compound  symmetry  system  theory  result
CV2  P-3m1  Au substituting for V, 1 in 18  r²SCAN+SOC  density of states within about 0.4 eV of the Fermi energy 0.514 states/eV per atom
Y3Rh2AuIn3  P-62m  Cd substituting for In, 5.56% Cd  hybrid DFT (HSE06)  density of states within about 0.4 eV of the Fermi energy 0.524 states/eV per atom
LaPd6Te2  Cm, monoclinic  neutral Pd-on-Te antisite defect (5-fold site), 36-atom cell  hybrid DFT (HSE06)  density of states within about 0.4 eV of the Fermi energy 0.396 states/eV per atom
ZrTi2PdSi4  Pm, monoclinic  -  LAK  density of states within about 0.4 eV of the Fermi energy 0.438 states/eV per atom
HfTiCr4  F-43m, cubic  -  HSE12s  density of states within about 0.4 eV of the Fermi energy 0.489 states/eV per atom
Sc3Co2Ga  P4/mmm  -  DFT (r2SCAN)  density of states within about 0.4 eV of the Fermi energy 0.432 states/eV per atom; spin polarisation of the electronic states near the Fermi level 25.54 %; maximum site-projected spin moment 1.354 μ_B
ZrTiTa2Si8  C2, monoclinic  Nb replacing Ta, 1 in 6  DFT (r2SCAN)  density of states within about 0.4 eV of the Fermi energy 0.388 states/eV per atom
Sr3Nb2O7  I4/mmm  neutral O vacancy (site 1 of 3), 24-atom cell  r²SCAN+D3(BJ)-ATM  density of states within about 0.4 eV of the Fermi energy 0.421 states/eV per atom
anti-CdI2-type Ta2C  -  Cu replacing Ta, 1 in 18  hybrid DFT (HSE06)  density of states within about 0.4 eV of the Fermi energy 0.204 states/eV per atom
CoPt3  I4/mmm  Fe substituting for Co, 1 in 8  DFT-PBEsol  density of states within about 0.4 eV of the Fermi energy 1.287 states/eV per atom; spin polarisation of the electronic states near the Fermi level -26.94 %; total spin moment m_s of the cell 22.39 μ_B; maximum site-projected spin moment 3.076 μ_B
Mg2Ir2Al  Immm, orthorhombic  -  DFT (r2SCAN)  density of states within about 0.4 eV of the Fermi energy 0.375 states/eV per atom
Pt2NiAl3  R3m, rhombohedral  In replacing Al (site 1 of 3), 1 in 12  DFT-PBEsol  density of states within about 0.4 eV of the Fermi energy 0.522 states/eV per atom
Fe3Co4Pt  I4/mmm, tetragonal  neutral Fe-on-Co antisite defect, 32-atom cell  DFT-PBEsol  density of states within about 0.4 eV of the Fermi energy 0.854 states/eV per atom; spin polarisation of the electronic states near the Fermi level -45.63 %; total spin moment m_s of the cell 62.02 μ_B; maximum site-projected spin moment 2.859 μ_B
CdSb2  P-3m1  Pb substituting for Sb, 1 in 18  DFT (LDA)  density of states within about 0.4 eV of the Fermi energy 0.424 states/eV per atom
W5MoAl2  P-4m2, tetragonal  -  DFT (LDA)  density of states within about 0.4 eV of the Fermi energy 0.405 states/eV per atom
delta-Pd2Al3  P-3m1, trigonal  Nb replacing Pd, 1 in 18  hybrid DFT (HSE06)  density of states within about 0.4 eV of the Fermi energy 0.263 states/eV per atom